Formula & Space group & Case & Method & Remark & Result \\
\hline
tetragonal MgF2 (110) & - & - & DFT-r2SCAN & - & surface energy 0.78 J/m² \\
In6Ag10P7 & P-4m2 & - & DFT-r2SCAN & - & density 6.52 g/cm³; energy above competing phases 69 meV/atom; cohesive energy 3.04 eV/atom; states at Fermi level 0.19 per eV per atom \\
Hf3TiNi2 & Fd-3m & - & DFT-r2SCAN & - & density 11.43 g/cm³; cohesive energy 5.81 eV/atom; states at Fermi level 0.798 per eV per atom \\
Hf3ON3 & Pm-3m & - & DFT-r2SCAN & - & density 11.44 g/cm³; energy above competing phases 622 meV/atom; cohesive energy 6.88 eV/atom; states at Fermi level 0.30 per eV per atom \\
Al5Nb & P-62c & - & isotropic Eliashberg theory in PBEsol & - & superconducting temperature by isotropic Eliashberg theory 6.5 K \\
ordered GeTe0.25Se0.75 & R3m & - & r2SCAN+rVV10 & - & density 5.56 g/cm³; energy above competing phases 66 meV/atom; cohesive energy 3.48 eV/atom \\
Sn2Au2TiCa (112) & I-42d & - & DFT-r2SCAN & may be polar & surface energy 1.12 J/m² \\
ordered HgSb0.5AsP0.5 & P21 & - & DFT-HSE06 & - & calculated band gap 0.75 eV \\
CuSr3O5 & P2/m & - & r2SCAN+U & - & calculated band gap 0.94 eV \\
ordered Hg0.5Zn0.5BeTe2 & P-4m2 & - & DD-r2SCANH with spin-orbit coupling & - & excess of the least direct gap over the band gap by DD-r2SCANH 0.48 eV \\
ordered ScGaTi2Ta0.25Nb0.75SbO12 & Cm & - & Meep, on r2SCAN with the gap of HSE06 & - & wire-grid extinction ratio at 193 nm 53.1 dB; wire-grid transmittance at 193 nm 28 % \\
ordered W0.5Mo1.5N3 (11-22) & P63/mcm & - & DFT-r2SCAN & - & work function 4.75 eV \\
OsGe2 & P4/mmm & - & DFT-PBEsol & - & volume 16.2 Å³ per atom \\
CuBe2 & Fd-3m & spin-orbit: if heavy & DFT-r2SCAN & - & phonon-limited resistivity at 300 K along the best direction in r2SCAN, with any correction for spin-orbit coupling 4.77 μΩ cm; ratio of the highest to the lowest resistivity by direction in r2SCAN, with any correction for spin-orbit coupling 1.00; phonon-limited resistivity at 77 K by Ziman's formula in r2SCAN, with any correction for spin-orbit coupling 0.31 μΩ cm; rise of the phonon-limited resistivity with temperature at 300 K in r2SCAN, with any correction for spin-orbit coupling 0.484 % per K; Drude lifetime of the electrons at 300 K in r2SCAN, with any correction for spin-orbit coupling 29.6 fs; plasma energy in r2SCAN, with any correction for spin-orbit coupling 5.89 eV \\
SnNb2Ta & P4/mmm & - & Eliashberg theory (on r2SCAN's linear response, with PBEsol's spin-orbit correction) & - & product of λ and the phonons' mean square energy in r2SCAN, with any correction for spin-orbit coupling 137 meV²; logarithmic mean energy of the phonons that couple in r2SCAN, with any correction for spin-orbit coupling 16.5 meV \\
Mg2LaLi & F-43m & - & DFT-r2SCAN & - & logarithmic mean energy of the phonons that couple in r2SCAN 11.2 meV; product of λ and the phonons' mean square energy 50 meV² \\
ZnSnO2 & Pca21 & carriers: electrons & DFT-HSE06 & - & least vertical distance from the electrons' band to the next, near its edge, in HSE06, up to 5 eV 0.06 eV; limited density-of-states mass of the electrons in HSE06 0.73 mₑ \\
In2CdGeN4 & Cmc21 & - & DFT-r2SCAN & - & lattice thermal conductivity in its best direction at 300 K by the Boltzmann equation in r2SCAN 33.68 W/(m K) \\
AlAuTi & F-43m & temperature: 300, bands: hse06, carriers: electrons, doping: 19 & phonons at Γ and the response to a field (r2SCAN) & - & static permittivity, as AMSET was given it 26.4; polar phonon's effective energy 31 meV \\
Mg13Se7S6 & R-3m & - & DFT-HSE06 & - & calculated band gap 2.81 eV \\
ordered Sr4BeGe0.5Si2.5B2O14 & P2 & - & G0W0 with spin-orbit coupling & - & calculated band gap 7.75 eV \\
IrSi3As3 & Pmn21 & - & DFT-r2SCAN & - & net magnetic moment 0.00 μB per atom \\
ZrTl2Se3 (100) & P21/m & - & DFT-r2SCAN & - & surface energy 0.14 J/m² \\
ThSiO4 & I41/amd & - & DFT-r2SCAN & - & bulk modulus 177 GPa \\